Relaxed structures from a DFT study of Sn on As's site in GaAlAs2 (P-4m2)

They can include metastable forms and reference structures, such as a clean host or a free molecule. Learned potentials proposed many of the starting structures, and made any amorphous part.

A periodic cell (Al12As23Ga12Sn, charge +3), relaxed in r2SCAN with forces of up to 0.15 eV/Å left:
48
Lattice="-4.0142 -8.0284 -5.6691 4.0142 -8.0284 5.6691 -8.0284 4.0142 5.6691" pbc="T T T"
Al -6.301 -6.034 -2.815
As -5.97 -8.04 -1.46
As -2.041 -12.03 -1.449
As -1.963 -8.063 -1.382
As -5.975 -4.024 -1.449
As -1.967 -4.016 -1.391
Ga -3.991 -8 -0.006
Ga -3.984 -4.056 -0.008
Ga -7.989 -4.041 0.004
As -4.027 -10.02 1.402
As -7.972 -6.05 1.404
As -3.999 -6.034 1.433
As -7.867 -2.007 1.395
As -3.955 -2.024 1.381
As 0.047 -2.029 1.438
Sn 0.065 -14.036 1.508
As -0.027 -10.017 1.49
As 0.022 -6.036 1.451
Al 2.003 -10.063 2.84
Al -6.03 -10.007 2.809
Al -2.063 -10.017 2.839
Al -9.972 -5.986 2.802
Al -5.996 -6.013 2.836
Al -1.995 -6.017 2.828
Al -5.907 -2.028 2.828
Al -1.985 -2.017 2.8
Al -9.766 -2.034 2.892
As -2.03 -8.016 4.245
As 1.948 -8.008 4.23
As -2.011 -4.007 4.22
As -5.985 -0.002 4.225
As -5.994 -11.997 4.272
As -6.004 -8.041 4.288
As -5.989 -4.026 4.253
Ga -8.073 -7.818 5.541
Ga -8.076 3.819 5.516
Ga -0.034 -3.966 5.639
Ga -7.968 -0.047 5.644
Ga -3.988 -0.006 5.641
Ga -0.047 -8.054 5.66
Ga -3.993 -8.005 5.695
Ga -7.977 -3.998 5.651
Ga -3.989 -4.015 5.654
As -0.136 -5.996 7.027
As -4.056 -6 7.1
As -3.99 -2.012 7.058
Al -2.083 -6.02 8.51
Al -5.976 -1.991 8.468

A periodic cell (Al12As23Ga12Sn, charge +3, atomic moments summing to 1.1 μB), relaxed in r2SCAN:
48
Lattice="-4.0142 -8.0284 -5.6691 4.0142 -8.0284 5.6691 -8.0284 4.0142 5.6691" pbc="T T T"
Al -6.251 -6.029 -2.668
As -2.045 -12.034 -1.458
As -6.019 -8.071 -1.384
As -2.007 -8.074 -1.37
As -6.016 -3.981 -1.379
As -2.017 -3.968 -1.372
Ga -4.028 -12.018 -0.01
Ga -4.02 -8.017 0.03
Ga -8.036 -4.028 0.023
Ga -4.016 -4.023 0.036
Sn -0.001 -14.041 1.405
As -4.012 -10.037 1.416
As -8.015 -6.034 1.418
As -4.003 -6.025 1.434
As -0.005 -6.022 1.439
As -7.991 -1.995 1.408
As -4.014 -2.004 1.427
As -0.003 -2.006 1.448
As -0.011 -10.038 1.459
Al -6.022 -10.026 2.796
Al -2.038 -10.03 2.838
Al -10.012 -5.994 2.801
Al -6.01 -5.99 2.809
Al -2.007 -6.018 2.84
Al -5.992 -2.009 2.849
Al -2.026 -2.016 2.833
Al -9.803 -2.01 3.013
As -5.983 -12.04 4.215
As -5.98 -8.021 4.221
As -2.01 -8.027 4.246
As 1.963 -8.032 4.215
As -2.002 -4.015 4.242
As -6.011 -4.019 4.253
As -6.011 0.005 4.251
Ga -8.027 -7.817 5.468
Ga -0.019 -8.063 5.657
Ga -3.996 -8.007 5.664
Ga -7.995 -3.997 5.655
Ga -3.998 -4.013 5.652
Ga -8 -0.018 5.653
Ga -4.026 -0.02 5.689
As -0.023 -6.025 7.041
As -4.012 -6.013 7.077
As -4.011 -2.027 7.085
Al -5.999 -6.046 8.469
Al -2.017 -6.05 8.475
Al -6.009 -2.004 8.468
Ga -4.015 -4.229 11.135

A periodic cell (Al12As23Ga12Sn, charge +2, atomic moments summing to 0.6 μB), relaxed in r2SCAN with forces of up to 0.13 eV/Å left:
48
Lattice="-4.0142 -8.0284 -5.6691 4.0142 -8.0284 5.6691 -8.0284 4.0142 5.6691" pbc="T T T"
Al -6.226 -6.036 -2.794
As -2.049 -12.029 -1.471
As -1.962 -8.052 -1.374
As -6.006 -8.048 -1.415
As -6.007 -4.008 -1.42
As -1.965 -3.991 -1.376
Ga -8.013 -8.04 0.004
Ga -3.996 -8.009 -0.006
Ga -8 -4.021 0.023
Ga -3.995 -4.026 -0.01
As -4.014 -10.03 1.396
As -7.992 -6.036 1.419
As -3.994 -6.02 1.416
As 0.011 -6.028 1.438
As -7.905 -1.996 1.422
As -3.97 -2.013 1.405
As 0.032 -1.967 1.437
Sn 0.053 -14.038 1.504
As -0.016 -10.07 1.452
Al -6.014 -10.023 2.801
Al -2.041 -10.035 2.827
Al -9.989 -5.977 2.812
Al -5.99 -6 2.817
Al -2 -6.02 2.828
Al -5.935 -2.012 2.841
Al -1.99 -2.005 2.82
Al -9.814 -2.012 2.917
As -5.975 -12.026 4.236
As -5.984 -8.027 4.233
As -2.012 -8.028 4.235
As 1.95 -8.033 4.204
As -2.002 -4.012 4.225
As -5.995 -4.022 4.255
As -5.995 0.005 4.252
Ga -8.05 -7.904 5.498
Ga -0.019 -3.994 5.649
Ga -3.992 -8.022 5.673
Ga -0.027 -8.05 5.659
Ga -7.984 -4.017 5.665
Ga -3.99 -4.016 5.654
Ga -7.983 -0.005 5.668
As -0.093 -6.015 7.049
As -4.036 -6.015 7.083
As -4 -2.023 7.08
Al -6.019 -6.06 8.48
Al -2.055 -6.037 8.492
Al -6 -2.002 8.47
Ga -4.038 -4.143 11.153

A periodic cell (Al12As23Ga12Sn, charge +2, atomic moments summing to 1.7 μB), relaxed in r2SCAN:
48
Lattice="-4.0142 -8.0284 -5.6691 4.0142 -8.0284 5.6691 -8.0284 4.0142 5.6691" pbc="T T T"
Al -6.232 -6.023 -2.669
As -2.03 -12.025 -1.448
As -6.018 -8.066 -1.389
As -2.006 -8.064 -1.379
As -6.013 -3.977 -1.386
As -2.01 -3.967 -1.383
Ga -4.02 -12.012 -0.004
Ga -4.017 -8.013 0.032
Ga -8.037 -4.022 0.021
Ga -4.009 -4.016 0.034
Sn -0.003 -14.041 1.371
As -4.014 -10.029 1.424
As -8.012 -6.027 1.418
As -3.997 -6.016 1.434
As 0.003 -6.015 1.436
As -7.996 -1.993 1.408
As -4.008 -2 1.424
As 0.003 -2.031 1.438
As -0.007 -10 1.452
Al -6.025 -10.021 2.817
Al -2.028 -10.019 2.842
Al -10.017 -5.999 2.808
Al -6.006 -5.989 2.819
Al -1.998 -6.013 2.845
Al -5.99 -2.004 2.849
Al -2.014 -2.017 2.835
Al -9.823 -2.002 3.005
As -5.986 -12.041 4.216
As -5.983 -8.009 4.222
As -2.005 -8.02 4.249
As 1.976 -8.03 4.218
As -6.013 -4.009 4.25
As -2.002 -4.011 4.247
As -6.011 0.006 4.246
Ga -8.02 -7.821 5.528
Ga -8.027 3.822 5.52
Ga -0.007 -8.052 5.663
Ga -3.998 -8.004 5.667
Ga -7.999 -3.987 5.669
Ga -4.002 -4.01 5.66
Ga -8 -0.016 5.665
Ga -4.027 -0.015 5.692
As -0.016 -6.019 7.047
As -4.011 -6.011 7.078
As -4.011 -2.02 7.09
Al -6.004 -6.03 8.477
Al -2.014 -6.039 8.485
Al -6.008 -1.998 8.486

A periodic cell (Al12As23Ga12Sn, charge +2, net moment 1 μB), relaxed in HSE06 with forces of up to 0.11 eV/Å left:
48
Lattice="-4.0142 -8.0284 -5.6691 4.0142 -8.0284 5.6691 -8.0284 4.0142 5.6691" pbc="T T T"
Al -6.253 -6.033 -2.773
As -2.064 -12.033 -1.484
As -1.957 -8.056 -1.369
As -6.005 -8.048 -1.415
As -6 -4.005 -1.419
As -1.964 -3.989 -1.371
Ga -8.015 -8.033 0.008
Ga -3.994 -8.006 -0.002
Ga -8.002 -4.021 0.021
Ga -3.992 -4.03 0.003
As -4.012 -10.027 1.395
As -7.99 -6.03 1.419
As -3.998 -6.024 1.423
As 0.009 -6.025 1.432
As -7.908 -2.001 1.419
As -3.976 -2.01 1.406
Sn 0.072 -14.033 1.526
As -0.009 -10.077 1.462
As 0.027 -1.965 1.455
Al -6.013 -10.025 2.793
Al -2.042 -10.035 2.829
Al -9.982 -5.974 2.815
Al -5.994 -6.001 2.823
Al -2 -6.02 2.829
Al -5.942 -2.011 2.841
Al -2.003 -2.007 2.829
Al -9.796 -2.014 2.937
As -5.978 -12.021 4.232
As -5.978 -8.037 4.232
As -2.011 -8.028 4.229
As 1.942 -8.032 4.194
As -5.992 -4.02 4.25
As -2.003 -4.015 4.225
As -5.991 0.004 4.249
Ga -8.06 -7.867 5.46
Ga -3.985 -8.027 5.676
Ga -0.031 -8.05 5.66
Ga -7.977 -4.019 5.663
Ga -3.991 -4.013 5.654
Ga -0.024 -3.992 5.653
Ga -7.98 0.001 5.662
As -0.092 -6.015 7.048
As -4.026 -6.015 7.076
As -3.999 -2.018 7.074
Al -6.003 -6.066 8.481
Al -2.053 -6.04 8.493
Al -6 -2.004 8.459
Ga -4.047 -4.183 11.124

A periodic cell (Al12As23Ga12Sn, charge +3, net moment 2 μB), relaxed in HSE06:
48
Lattice="-4.0142 -8.0284 -5.6691 4.0142 -8.0284 5.6691 -8.0284 4.0142 5.6691" pbc="T T T"
Al -6.293 -6.029 -2.643
As -2.061 -12.038 -1.468
As -6.017 -8.069 -1.384
As -2.011 -8.078 -1.37
As -6.016 -3.982 -1.379
As -2.017 -3.961 -1.369
Ga -4.035 -12.009 -0.001
Ga -4.021 -8.009 0.038
Ga -8.031 -4.031 0.038
Ga -4.019 -4.024 0.043
Sn 0.003 -14.037 1.442
As -4.016 -10.03 1.416
As -8.008 -6.04 1.418
As -3.995 -6.02 1.435
As -0.007 -6.024 1.441
As -7.986 -1.992 1.405
As -4.017 -2.009 1.432
As -0.015 -10.071 1.471
As -0.007 -1.977 1.459
Al -6.031 -10.029 2.79
Al -2.05 -10.034 2.846
Al -10.003 -5.991 2.798
Al -6.003 -5.991 2.808
Al -2.037 -2.014 2.843
Al -2.005 -6.019 2.851
Al -5.996 -2.011 2.855
Al -9.758 -2.007 3.041
As -5.966 -12.037 4.208
As -5.964 -8.028 4.21
As -2.005 -8.031 4.243
As 1.948 -8.032 4.205
As -2.001 -4.013 4.24
As -6.011 0.008 4.247
As -6.016 -4.024 4.25
Ga -8.026 -7.768 5.405
Ga -4.002 -4.009 5.649
Ga -0.023 -8.071 5.67
Ga -3.989 -8.005 5.67
Ga -7.997 -4.005 5.659
Ga -7.997 -0.012 5.657
Ga -4.029 -0.019 5.689
As -0.024 -6.025 7.035
As -4.009 -6.008 7.071
As -4.014 -2.028 7.079
Al -5.989 -6.051 8.463
Al -2.016 -6.051 8.471
Al -6.003 -2.006 8.462
Ga -4.015 -4.273 11.074

A periodic cell (Al12As23Ga12Sn, charge +2, net moment 1 μB), relaxed in HSE06:
48
Lattice="-4.0142 -8.0284 -5.6691 4.0142 -8.0284 5.6691 -8.0284 4.0142 5.6691" pbc="T T T"
Al -6.255 -6.025 -2.656
As -2.039 -12.027 -1.452
As -6.011 -8.066 -1.385
As -2.006 -8.068 -1.381
As -6.014 -3.976 -1.389
As -2.01 -3.962 -1.381
Ga -4.027 -12.006 -0.004
Ga -4.013 -8.009 0.039
Ga -8.034 -4.027 0.027
Ga -4.012 -4.019 0.035
Sn -0.001 -14.039 1.376
As -4.019 -10.027 1.427
As -8.005 -6.032 1.421
As -3.996 -6.012 1.438
As 0.003 -6.019 1.444
As -7.994 -1.991 1.4
As -4.011 -2.007 1.427
As 0 -2.029 1.446
As -0.008 -10.002 1.457
Al -6.032 -10.026 2.814
Al -2.033 -10.019 2.842
Al -10.011 -5.999 2.804
Al -6.003 -5.99 2.823
Al -5.996 -2.004 2.848
Al -2.02 -2.014 2.839
Al -2 -6.015 2.851
Al -9.798 -2.001 3.018
As -5.979 -12.041 4.216
As -5.978 -8.016 4.217
As -2.004 -8.023 4.248
As 1.969 -8.03 4.216
As -6.013 -4.008 4.247
As -2.006 -4.009 4.243
As -6.014 0.006 4.242
Ga -8.021 -7.794 5.502
Ga -8.028 3.8 5.502
Ga -0.01 -8.057 5.668
Ga -3.997 -7.999 5.668
Ga -7.997 -3.986 5.669
Ga -4.004 -4.007 5.661
Ga -7.999 -0.02 5.67
Ga -4.028 -0.011 5.686
As -0.015 -6.017 7.04
As -4.004 -6.008 7.08
As -4.012 -2.015 7.083
Al -5.999 -6.03 8.474
Al -2.008 -6.038 8.485
Al -6.002 -1.999 8.484

A periodic cell (Al12As23Ga12Sn, charge +2, net moment 1 μB), relaxed in DD-RSH-CAM with forces of up to 0.10 eV/Å left:
48
Lattice="-4.0142 -8.0284 -5.6691 4.0142 -8.0284 5.6691 -8.0284 4.0142 5.6691" pbc="T T T"
Al -6.26 -6.034 -2.774
As -2.065 -12.033 -1.491
As -1.958 -8.056 -1.374
As -6.003 -8.047 -1.42
As -6.002 -4.005 -1.426
As -1.962 -3.989 -1.376
Ga -8.016 -8.033 0.007
Ga -3.995 -8.007 -0.002
Ga -8.001 -4.023 0.023
Ga -3.994 -4.029 0
As -4.012 -10.028 1.402
As -7.989 -6.033 1.426
As -3.998 -6.022 1.426
As 0.008 -6.027 1.439
As -7.902 -1.998 1.422
As -3.973 -2.013 1.413
Sn 0.068 -14.033 1.536
As -0.011 -10.078 1.467
As 0.028 -1.961 1.459
Al -6.014 -10.025 2.793
Al -2.042 -10.034 2.831
Al -9.983 -5.974 2.814
Al -5.992 -6 2.824
Al -2.002 -6.02 2.829
Al -5.939 -2.012 2.842
Al -1.999 -2.007 2.829
Al -9.789 -2.015 2.938
As -5.973 -12.02 4.226
As -5.977 -8.037 4.225
As -2.009 -8.028 4.225
As 1.938 -8.031 4.186
As -5.991 -4.02 4.246
As -2.003 -4.015 4.219
As -5.993 0.004 4.243
Ga -8.059 -7.868 5.457
Ga -0.03 -8.052 5.662
Ga -3.986 -8.024 5.675
Ga -7.977 -4.021 5.664
Ga -3.99 -4.015 5.655
Ga -0.024 -3.991 5.652
Ga -7.978 0.001 5.666
As -0.098 -6.013 7.05
As -4.029 -6.016 7.085
As -3.999 -2.018 7.077
Al -6.006 -6.066 8.482
Al -2.054 -6.039 8.495
Al -5.999 -2.003 8.459
Ga -4.046 -4.179 11.12

A periodic cell (Al12As23Ga12Sn, charge +3, net moment 2 μB), relaxed in DD-RSH-CAM:
48
Lattice="-4.0142 -8.0284 -5.6691 4.0142 -8.0284 5.6691 -8.0284 4.0142 5.6691" pbc="T T T"
Al -6.293 -6.029 -2.644
As -2.064 -12.038 -1.476
As -6.015 -8.071 -1.39
As -2.011 -8.082 -1.377
As -6.014 -3.981 -1.385
As -2.018 -3.958 -1.374
Ga -4.035 -12.009 -0.002
Ga -4.02 -8.007 0.037
Ga -8.03 -4.032 0.037
Ga -4.019 -4.025 0.043
As -4.017 -10.029 1.42
As -8.006 -6.041 1.424
As -3.995 -6.021 1.444
As -0.007 -6.024 1.445
As -7.984 -1.993 1.411
As -4.018 -2.01 1.437
Sn 0.004 -14.037 1.458
As -0.017 -10.075 1.48
As -0.008 -1.973 1.465
Al -6.03 -10.028 2.79
Al -2.052 -10.033 2.845
Al -10.003 -5.993 2.796
Al -6.003 -5.992 2.811
Al -2.037 -2.015 2.841
Al -2.004 -6.019 2.851
Al -5.995 -2.011 2.856
Al -9.759 -2.007 3.042
As -5.962 -12.035 4.201
As -5.961 -8.03 4.205
As -2.006 -8.031 4.238
As 1.945 -8.03 4.197
As -6.018 -4.024 4.245
As -2.002 -4.013 4.234
As -6.011 0.009 4.241
Ga -8.026 -7.775 5.406
Ga -4.003 -4.009 5.647
Ga -0.023 -8.072 5.67
Ga -3.989 -8.005 5.671
Ga -7.998 -4.01 5.662
Ga -7.997 -0.008 5.659
Ga -4.028 -0.019 5.687
As -0.027 -6.025 7.038
As -4.009 -6.007 7.076
As -4.014 -2.028 7.084
Al -5.989 -6.048 8.464
Al -2.017 -6.049 8.472
Al -6.004 -2.005 8.46
Ga -4.015 -4.264 11.074

A periodic cell (Al12As23Ga12Sn, charge +2, net moment 1 μB), relaxed in DD-RSH-CAM:
48
Lattice="-4.0142 -8.0284 -5.6691 4.0142 -8.0284 5.6691 -8.0284 4.0142 5.6691" pbc="T T T"
Al -6.257 -6.025 -2.657
As -2.039 -12.027 -1.459
As -6.008 -8.066 -1.391
As -2.008 -8.069 -1.387
As -6.015 -3.976 -1.396
As -2.009 -3.962 -1.387
Ga -4.027 -12.004 -0.005
Ga -4.012 -8.011 0.04
Ga -8.033 -4.028 0.028
Ga -4.013 -4.017 0.033
Sn -0.001 -14.039 1.39
As -4.02 -10.029 1.435
As -8.004 -6.035 1.428
As -3.996 -6.011 1.441
As -7.992 -1.989 1.403
As -4.01 -2.009 1.435
As -0.001 -2.026 1.45
As -0.009 -10.002 1.463
As 0.002 -6.021 1.452
Al -6.034 -10.026 2.815
Al -2.032 -10.018 2.843
Al -10.012 -6 2.804
Al -6.001 -5.99 2.824
Al -5.996 -2.005 2.849
Al -2.019 -2.014 2.839
Al -2.001 -6.015 2.851
Al -9.797 -2.002 3.018
As -5.975 -12.04 4.21
As -5.978 -8.017 4.211
As -2.002 -8.023 4.244
As 1.967 -8.029 4.208
As -6.012 -4.009 4.243
As -2.008 -4.009 4.237
As -6.016 0.007 4.235
Ga -8.021 -7.796 5.502
Ga -8.027 3.804 5.5
Ga -0.009 -8.06 5.669
Ga -3.997 -7.998 5.667
Ga -7.998 -3.987 5.669
Ga -4.004 -4.01 5.661
Ga -7.999 -0.021 5.671
Ga -4.028 -0.01 5.684
As -0.017 -6.016 7.041
As -4.005 -6.009 7.088
As -4.013 -2.014 7.085
Al -6.001 -6.03 8.474
Al -2.006 -6.037 8.485
Al -6.001 -1.999 8.484
